Simulation summary

compound, space group, functional, result
C12H7F4I2NO, P-1, r2SCAN+rVV10, electron DOS effective mass 3.2 m0; electron effective density of states (Nc) at 300 K 1.5e+20 per cm³; ΔE to next CB 0.15 eV; hole effective mass m_p* 13 m0; hole density-of-states effective mass 13 m0; valence band effective density of states N_v at 300 K 1.1e+21 per cm³
AgScF5, Immm, HSE06, calculated bandgap energy 2.9 eV
Ce2PaO6, P-3m1, r2SCAN, saturation magnetization 0.095 T; P(E_F) 100 %
LiGdAuAl, F-43m, r2SCAN, enthalpy of formation -0.6 eV per atom